Task: estimate the r2SCAN+rVV10 result for a C atom (bonded to 3 C and Ru) of intact adsorbed Ru(EtCp)2 on bare RuAl (110) substrate (surface coverage 1.00 nm⁻²) (remark: partly dissociated, with a bond stretched by over 18%; at best metastable, as a reacted form is lower).
Answer: shortest C-C bond distance 1.41 Å, length of the longest carbon–carbon bond 1.48 Å, internuclear distance of the carbon-ruthenium bond 2.37 Å and vertical position with respect to the top non-H surface atom prior to adsorption 3.1 Å